| crystal | space group | functional | formation energy [eV atom⁻¹] |
|---|---|---|---|
| PtTl4 | Im-3m | PBEsol | 0.12 |
| Re2TcB4C | P-6m2 | r2SCAN | -0.34 |
| LaOBr | P4/nmm | optB86b-vdW | -3.14 |
| Ba2ZrTe2S2 | I4/mmm | r2SCAN+rVV10 | -2.05 |